Calculated properties

1. ZB AsGa, S-on-As substitution next to a N-on-As substitution, charge 0, spin 1/2, about Cs symmetry, nucleus: Ga with 4 As at 2.45 to 2.47 Å, 7.57 Å from the atom with the most spin: HSE06 (remark: this charge is never the stable one; probably depends on the cell's size; rough, as it's sensitive to the k-mesh; the isotropic part lacks core polarization) smallest-magnitude principal value of the ⁶⁹Ga hyperfine tensor 87.9 MHz, ⁶⁹Ga A-tensor eigenvalue of intermediate magnitude 89.0 MHz, ⁶⁹Ga A-tensor eigenvalue of largest magnitude 94.1 MHz
2. wurtzite GaN, Ca-on-Ga substitution next to a Ca-on-Ga substitution, charge -1, spin 1/2, about Cs symmetry, nucleus: Ga with 4 N at 1.94 to 1.95 Å, 4.49 Å from the atom with the most spin, mean of 2 alike: HSE06 (remark: the isotropic part lacks core polarization) smallest-magnitude principal value of the ⁶⁹Ga hyperfine tensor -2.74 MHz, ⁶⁹Ga A-tensor eigenvalue of intermediate magnitude -3.36 MHz, ⁶⁹Ga A-tensor eigenvalue of largest magnitude -3.50 MHz
3. InGaZnO4 (P2/m), vacancy of O, Ga and Zn ordered in rows, charge +1, spin 1/2, on the O site with 3 In and 1 Zn at a mean 2.12 Å, about Cs symmetry, nucleus: Ga with 5 O at 1.86 to 2.13 Å, 3.59 Å from the atom with the most spin, mean of 2 alike: HSE06 (remark: this charge is never the stable one; the isotropic part lacks core polarization) smallest-magnitude principal value of the ⁶⁹Ga hyperfine tensor 48.8 MHz, ⁶⁹Ga A-tensor eigenvalue of intermediate magnitude 49.1 MHz, ⁶⁹Ga A-tensor eigenvalue of largest magnitude 53.1 MHz
4. monoclinic Ga₂O₃, Mg-on-Ga substitution next to a Hf-on-Ga substitution, charge +1, spin 1/2, on the Ga site with 6 O at a mean 2.00 Å and the Ga site with 6 O at a mean 2.00 Å, about C1 symmetry, nucleus: Ga with 4 O at 1.81 to 1.92 Å, 1.92 Å from the atom with the most spin: HSE06 (remark: the isotropic part lacks core polarization) smallest-magnitude principal value of the ⁶⁹Ga hyperfine tensor -71.2 MHz, ⁶⁹Ga A-tensor eigenvalue of intermediate magnitude -76.0 MHz, ⁶⁹Ga A-tensor eigenvalue of largest magnitude -79.0 MHz